We ran r²SCAN+rVV10 on a 6-atom Cu cluster adsorbed on H-passivated Si(100)-2×1, one H bonded to every dimer atom (lowest form found, unreacted with the surface) (remark: this method missed its lab check; rests on an intact structure that is metastable against reacting with the surface; the flat form isn't level) and found that its energy per atom relative to the bulk metal is 1.25 eV, its binding energy per atom against free atoms (positive if bound) is 2.88 eV, its energy to split into adsorbed clusters of 4 and 2 atoms is 1.07 eV and its energy to split into adsorbed clusters of 3 and 3 atoms is 1.40 eV.